First-principles data

Task: estimate the DFT (r2SCAN) result for Be32Se31S (P-43m).
Answer: net magnetic moment μ 0.00 Bohr magnetons per atom

Task: estimate the hybrid DFT (HSE06) result for HoOsGeH (P4/nmm) (remark: 4f moments left out).
Answer: net magnetic moment μ 0.00 Bohr magnetons per atom

Q: What does DFT (r2SCAN) give for Ag20Au15Zr (Pmm2, No. 25)?
A: The net magnetic moment μ is 0.00 Bohr magnetons per atom.

Q: What does DFT (r2SCAN) give for RaZn2O3 (Immm)?
A: The net magnetic moment μ is 0.00 Bohr magnetons per atom.

Task: estimate the DFT (r2SCAN) result for ScPd2Zn (I4/mmm).
Answer: net magnetic moment μ 0.00 Bohr magnetons per atom

Task: estimate the HSE06+D3 result for BiO2 (bismuth dioxide) (C2/c, No. 15).
Answer: net magnetic moment μ 0.00 Bohr magnetons per atom

Q: What does DFT (r2SCAN) give for AlFe5Si4 (P4/mmm, No. 123)?
A: The net magnetic moment μ is 0.00 Bohr magnetons per atom.

Q: What does r2SCAN+rVV10 give for F5MgSb (Cmcm, No. 63)?
A: The net magnetic moment μ is 0.00 Bohr magnetons per atom.